Calculations on LaOs2Al2B (P4/mmm) with r2SCAN meta-GGA yield an electrons per atom (filled shells, La 5d) of 2.2, a band centre from the Fermi level (filled shells, La 5d) of -2.75 eV, an electrons per atom (filled shells, La 4f) of 0.2, a band centre from the Fermi level (filled shells, La 4f) of -1.73 eV, an electrons per atom (filled shells, Os 5d) of 7.1 and a band centre from the Fermi level (filled shells, Os 5d) of -3.01 eV. With r²SCAN+rVV10, we obtain for C8HN4O2Rb (P21/c) an electrons per atom (filled shells, Rb 4p) of 6.0, a band centre from the valence band top (filled shells, Rb 4p) of -9.13 eV, an electrons per atom (filled shells, C 2p) of 2.3, a band centre from the valence band top (filled shells, C 2p) of -5.74 eV, an electrons per atom (filled shells, O 2p) of 4.6 and a band centre from the valence band top (filled shells, O 2p) of -4.06 eV. With r2SCAN meta-GGA, we obtain for Th4CmO10 (I4/mmm, tetragonal) an electrons per atom (filled shells, Cm 5f) of 6.8, a band centre from the valence band top (filled shells, Cm 5f) of -1.73 eV, an electrons per atom (filled shells, O 2p) of 4.7 and a band centre from the valence band top (filled shells, O 2p) of -1.90 eV. With r2SCAN meta-GGA, we obtain for PaCo3P (I4mm, tetragonal) an electrons per atom (filled shells, Pa 6d) of 3.4, a band centre from the Fermi level (filled shells, Pa 6d) of -3.23 eV, an electrons per atom (filled shells, Pa 5f) of 1.7, a band centre from the Fermi level (filled shells, Pa 5f) of -1.48 eV, an electrons per atom (filled shells, Co 3d) of 7.9 and a band centre from the Fermi level (filled shells, Co 3d) of -1.96 eV. Calculations on MgMn(SeO4)2 (I-4m2, tetragonal) with r²SCAN+U yield an electrons per atom (filled shells, Mn 3d) of 5.1, a band centre from the valence band top (filled shells, Mn 3d) of -1.43 eV, an electrons per atom (filled shells, Se 4p) of 1.4, a band centre from the valence band top (filled shells, Se 4p) of -6.24 eV, an electrons per atom (filled shells, O 2p) of 5.0 and a band centre from the valence band top (filled shells, O 2p) of -3.09 eV. Calculations on Ti2CBi (Pmmn, orthorhombic) with r²SCAN+rVV10 yield an electrons per atom (filled shells, Bi 6p) of 3.5 and a band centre from the Fermi level (filled shells, Bi 6p) of -2.82 eV. With r2SCAN meta-GGA, we obtain for TiCrGaC (P63mc) an electrons per atom (filled shells, Ga 4p) of 2.2, a band centre from the Fermi level (filled shells, Ga 4p) of -3.18 eV, an electrons per atom (filled shells, C 2p) of 3.3 and a band centre from the Fermi level (filled shells, C 2p) of -4.29 eV. Calculations on LaRhPd2Al4 (R-3m, rhombohedral) with r2SCAN meta-GGA yield an electrons per atom (filled shells, La 5d) of 2.1, a band centre from the Fermi level (filled shells, La 5d) of -1.62 eV, an electrons per atom (filled shells, La 4f) of 0.1, a band centre from the Fermi level (filled shells, La 4f) of -1.04 eV, an electrons per atom (filled shells, Rh 4d) of 8.5 and a band centre from the Fermi level (filled shells, Rh 4d) of -3.32 eV. Calculations on La2ScAl2 (P4/mbm, tetragonal) with r2SCAN meta-GGA yield an electrons per atom (filled shells, Al 3p) of 2.4 and a band centre from the Fermi level (filled shells, Al 3p) of -1.23 eV. With r2SCAN meta-GGA, we obtain for Zr3SnS (Pnma, orthorhombic) an electrons per atom (filled shells, Zr 4d) of 3.2, a band centre from the Fermi level (filled shells, Zr 4d) of -2.30 eV, an electrons per atom (filled shells, Sn 5s) of 1.3, a band centre from the Fermi level (filled shells, Sn 5s) of -8.12 eV, an electrons per atom (filled shells, Sn 5p) of 3.0 and a band centre from the Fermi level (filled shells, Sn 5p) of -2.89 eV. Calculations on Tl6O2Se (P31m, trigonal) with r²SCAN+rVV10 yield an electrons per atom (filled shells, Se 4p) of 4.5 and a band centre from the valence band top (filled shells, Se 4p) of -2.10 eV. Calculations on K9Sm3Si12O32F2 (P-1, triclinic) with r2SCAN meta-GGA yield an electrons per atom (filled shells, O 2p) of 5.2, a band centre from the valence band top (filled shells, O 2p) of -2.37 eV, an electrons per atom (filled shells, F 2p) of 5.9 and a band centre from the valence band top (filled shells, F 2p) of -0.80 eV. Calculations on ZrRhPdZn (I-4m2, tetragonal) with r2SCAN meta-GGA yield an electrons per atom (filled shells, Zr 4d) of 3.1, a band centre from the Fermi level (filled shells, Zr 4d) of -2.91 eV, an electrons per atom (filled shells, Rh 4d) of 8.5, a band centre from the Fermi level (filled shells, Rh 4d) of -2.67 eV, an electrons per atom (filled shells, Pd 4d) of 9.2 and a band centre from the Fermi level (filled shells, Pd 4d) of -3.86 eV. With r²SCAN+rVV10, we obtain for Tl2PdI2Cl4 (C2/m, monoclinic) an electrons per atom (filled shells, Tl 6s) of 2.0, a band centre from the valence band top (filled shells, Tl 6s) of -3.85 eV, an electrons per atom (filled shells, Tl 6p) of 0.8, an electrons per atom (filled shells, Pd 4d) of 8.7, a band centre from the valence band top (filled shells, Pd 4d) of -2.96 eV and an electrons per atom (filled shells, I 5p) of 5.0. Calculations on La3Ni3Zn (Cmcm, orthorhombic) with r2SCAN meta-GGA yield an electrons per atom (filled shells, Zn 3d) of 9.9 and a band centre from the Fermi level (filled shells, Zn 3d) of -7.29 eV. Calculations on Y3RhGe3 (C2/m, monoclinic) with r2SCAN meta-GGA yield an electrons per atom (filled shells, Y 4d) of 2.1, a band centre from the Fermi level (filled shells, Y 4d) of -2.19 eV, an electrons per atom (filled shells, Rh 4d) of 8.4, a band centre from the Fermi level (filled shells, Rh 4d) of -2.69 eV, an electrons per atom (filled shells, Ge 4s) of 1.3 and a band centre from the Fermi level (filled shells, Ge 4s) of -8.80 eV.